First-principles data

Compound  System  Method  Remark  Result
interstitial O defect in the near-interface region of an amorphous Al₂O₃/monolayer MoS₂ stack  0.4 Å into the monolayer MoS2 from interface 1, bonded to 1 S at charge 0, bonded to 2 Al + 1 H at charge -2  HSE06+D3(BJ)  one site in one model; a metastable level; the defect moves or rebonds away from this site; its depth differs with its charge; this method missed its lab check  (-1/-2) charge transition level above the VBM of monolayer MoS₂ 1.37 eV; adiabatic (-1/-2) trap level below the monolayer MoS₂ conduction band 0.75 eV; thermodynamic charge-state transition energy (-1/-2) measured from the valence band top of amorphous Al₂O₃ 1.90 eV; depth of the (-1/-2) defect level below the conduction band edge of amorphous Al₂O₃ 3.53 eV
an O vacancy with added H near the interface of amorphous SiO2 on monolayer MoS2  1.8 Å into the amorphous SiO2 from interface 1  HSE06+D3(BJ)  one site in one model; includes a wider rearrangement of the stack; this method missed its lab check  (+1/0) charge transition level above the VBM of monolayer MoS₂ 1.65 eV
interstitial O defect in the near-interface region of an amorphous HfO₂/monolayer MoS₂ stack  0.4 Å into the monolayer MoS2 from interface 1, bonded to 3 Hf at charge +1, bonded to 3 Hf at charge -2  HISS  one site in one model; one charge is only metastable; the glass itself may hold the carrier; includes a wider rearrangement of the stack; the defect moves or rebonds away from this site; not converged with the cell's size; its depth differs with its charge; the same calculation in HSE06 missed its lab check  (+1/0) charge transition level above the VBM of monolayer MoS₂ -0.53 eV